First-principles data

compound  space group  functional  modulus of elasticity in shear [GPa]  Young modulus [GPa]  measured
YWN2  P-1, no. 2  DFT-r2SCAN  153  382  -
TmCuIn2  I4/mmm  DFT-r2SCAN  45  113  -
quartz-type boron arsenate  P3121, no. 152  DFT-r2SCAN  66  157  -
Zr5GeSb3  P63/mcm, no. 193  DFT-PBEsol  75  188  -
Na2AuAs  Cmcm, no. 63  DFT-r2SCAN  18  45  -
Bi2Te  P-3m1, no. 164  r2SCAN+D4  18  45  -
Pt3GaB  Cmcm, no. 63  DFT-r2SCAN  37  104  -
Ba2Cu2ZrS5  C2/m  DFT-r2SCAN  34  86  -
CoPd2Te2  Ibam, no. 72  DFT-r2SCAN  41  108  -
Li2GaBS4  I-4, no. 82  r2SCAN+rVV10  30  78  -
LiRuIn2  Fm-3m, no. 225  r2SCAN+rVV10  47  124  -
ZnBeTe2  I-42d, no. 122  r2SCAN+rVV10  33  83  -
Mn2Ga3  P-3m1  DFT-r2SCAN  51  125  -
Co2Mn3O8  Pmn21, no. 31  r2SCAN+U  68  180  -
LiNbO3-type FeInO3  R3c, no. 161  DFT-r2SCAN  74  194  -
zirconium oxide (ZrO2)  Pca21, no. 29  r2SCAN+rVV10  110  280  ZrO2 (phase not stated): shear modulus 95 GPa (ceramic, 298 K, dense, CaO-stabilised), Young's modulus 205 GPa (298 K, typical structural ceramic)
ordered ZnSe0.5S0.5  P3m1, no. 156  r2SCAN+rVV10  32  83  -
La10Sn4O3  I4/mmm, no. 139  DFT-r2SCAN  32  84  -
La4P3S  Cmmm  DFT-r2SCAN  47  118  -
YScS2  R-3m  DFT-PBEsol  52  135  -
Ag2HgGeSeS3  Cm, no. 8  r2SCAN+rVV10  14  39  -
Sc11Rh4In9  Cmmm, no. 65  r2SCAN+rVV10  48  121  -
Ti3AlC4  Pm-3m, no. 221  DFT-r2SCAN  155  384  -
LaY2Ge4  Immm, no. 71  DFT-r2SCAN  35  91  -